Calculations on a H–Sc defect pair (H_i–Sc_Mg) in rocksalt MgO (charge +1, spin 1/2, about C3v symmetry, nucleus: Sc with 1 H at 1.93 Å and 6 O at 2.11 to 2.13 Å, part of the defect, 1.93 Å from the atom with the most spin) with HSE06 hybrid DFT (remark: transition-metal guests' couplings missed their lab check; this charge is never the stable one) yield a principal ⁴⁵Sc hyperfine value (smallest in size) of 4.15 MHz, a principal ⁴⁵Sc hyperfine value (middle in size) of -18.7 MHz, a principal ⁴⁵Sc hyperfine value (largest in size) of -18.7 MHz and a core-polarization part of the isotropic ⁴⁵Sc hyperfine coupling of -9.15 MHz. With HISS + transition-state theory with a kT/h prefactor, we obtain for a germanium dangling bond with two Si back-bonds and one Ge back-bond near the SiO2/Si0.5Ge0.5(001) interface, Si0.5Ge0.5 relaxed (0.9 Å into the Si0.5Ge0.5 from interface 1, total charge -1, reaction: Ge-H + H in a bond of the channel → bare Ge + H2) (remark: one path at one site in one model; the bonds that change differ from those named; the same calculation in HSE06 missed its lab check) a log10 of the zero-point-corrected forward rate per second (at 125 °C) of 6.3, a log10 of the zero-point-corrected forward rate per second (at 400 °C) of 9.2, a log10 of the zero-point-corrected reverse rate per second (at 125 °C) of 8.2 and a log10 of the zero-point-corrected reverse rate per second (at 400 °C) of 10.3. With TASK, we obtain for interstitial O near the interface of Al2O3 on Ga-terminated GaAs(001) (8.1 Å into the GaAs from interface 2, the lower cation-terminated (001) face of GaAs against Al2O3, bonded to 1 As + 1 Ga at charge 0, bonded to 4 Ga at charge -2) (remark: one site in one model; the same calculation in HSE06 missed its lab check) a transition level above valence band of GaAs (0/-2) of 1.16 eV. Calculations on a Te–S defect pair (Te_Si–S_Si) in diamond cubic Si (space group Fd-3m) (charge state +1, approximately C_3v symmetry) with PBEsol at r2SCAN's lattice yield a mean distance from S to 3 Si neighbours (for the defect's S, 64-site cell, one k-point) of 2.298 Å. Calculations on antipolar orthorhombic (Pbca) Hf0.5Zr0.5O2 with Ca on 3.12% of the cation sites and Ta on 6.25% of the cation sites (stress-free, one quasi-random Zr15Hf14Ta2CaO64 cell) with r2SCAN+rVV10 (remark: not checked against measurements) yield an energy relative to the polar Pca21 phase of -17.4 meV per formula unit. With harmonic transition-state theory on optB88-vdW//rev-vdW-DF2, we obtain for the reaction SiH3Cl* → SiH2Cl* + H* on Si-terminated PtSi(011) (axes b < a < c) precovered with 3.8 CH3 per nm² (1.58 nm² cell) (remark: the same calculation in rev-vdW-DF2 missed its lab check on clean surfaces' barriers; any barrier to entering the layer is left out) a log10 of the reaction probability per collision from the gas (300 °C, if the layer doesn't block it) of -2.0. With LAK with a full core hole on r2SCAN geometries, we obtain for an O atom (neighbours Ga at 1.91 Å (which has 3 O), Ga at 1.98 Å (5 O), Zn at 2.03 Å (4 O), In at 2.29 Å (6 O); 2.97 Å from the defect) at an O vacancy (charge 0; the missing O was bonded to 1 In, 1 Ga and 1 Zn; nearest metals Ga at 1.6 Å, In at 1.6 Å, Zn at 2.0 Å, In at 3.3 Å and Zn at 3.4 Å) in In-Ga-Zn oxide (amorphous, 2:1:2 metal atomic ratio) (broadened by 1 eV, energy scale aligned to the experimental peak of ZnO) (remark: such values missed their lab check; a learned potential made the glass) an onset of the O K-edge absorption (where the cross-section reaches 0.25 Mb) of 532.05 eV, a centroid of the O K-edge absorption (over 528 to 548 eV) of 538.95 eV, a peak energy of the O K-edge absorption (1st of 4 peaks) of 533.8 eV, a peak energy of the O K-edge absorption (2nd of 4 peaks) of 536.4 eV, a peak energy of the O K-edge absorption (3rd of 4 peaks) of 539.2 eV and a peak energy of the O K-edge absorption (4th of 4 peaks) of 540.5 eV. With DD-r2SCAN, we obtain for a Cr dopant on a Si site in sinoite (Si2N2O) (overall spin moment 2 μB when the defect charge is 0, 3 μB when it is -1) (remark: such values missed their lab check) an emission width at 0 K (electron capture at charge 0) of 0.64 eV and an emission width at 0 K (hole capture at charge -1) of 0.64 eV. Calculations on the reaction Al(C2H5)3* → Al(C2H5)2* + C2H5* on Al-terminated θ-CuAl2(001) precovered with 6.2 C2H5 per nm² (1.46 nm² cell) with harmonic transition-state theory on optB88-vdW//rev-vdW-DF2 (remark: the same calculation in rev-vdW-DF2 missed its lab check on clean surfaces' barriers; the surface itself rearranges; the layer has a lower arrangement that the search missed; the layer rearranges into a higher form than its reference, and a lower one may exist; may be too fast, as any rise to the separated fragments isn't counted) yield a log10 of the forward rate constant in s⁻¹ (200 °C) of -17.8, a log10 of the forward rate constant in s⁻¹ (300 °C) of -13.2 and a log10 of the forward rate constant in s⁻¹ (400 °C) of -10.0. Calculations on the abstraction Al(C2H5)3(g) + CF3(g) → Al(CH3CH)(C2H5)2(g) + CHF3(g) with ωB97X-D3(BJ) yield a reaction entropy at 298 K and 1 bar of 5.0 J/(mol K) and a zero-point contribution to the reaction enthalpy of 1.8 kJ/mol. Calculations on a Zr–Ta defect pair (Zr_Hf–Ta_Hf) in m-HfO2 (charge 0, spin 1/2, about C1 symmetry, nucleus: Ta with 7 O at 2.01 to 2.23 Å, part of the defect and with the most spin) with PBEsol on HSE06 geometries (remark: transition-metal guests' couplings missed their lab check; the orbital term is left out, and may be large; the isotropic part lacks core polarization) yield an axial ¹⁸¹Ta hyperfine coupling b (A∥ = a + 2b) of 68.0 MHz. With ωB97M-V/SMD//B3LYP-D4 with no outer waters, we obtain for the aqueous conversion of [Cr(C2H5O7P2)(H2O)4] (octahedral, quartet, ligand bound by 2 phosphoryl O, protonated at alcohol O and phosphoryl O) to [Cr(C2H6O7P2)(OH)(H2O)3] (octahedral, quartet, ligand bound by 2 phosphoryl O, protonated at alcohol O and phosphoryl O ×2) (balanced by liquid water; ligand, in any protonation state: 1-hydroxyethane-1,1-diphosphonate) (remark: not checked against measurements) a standard Gibbs energy change at 25 °C of 0.4 kJ/mol.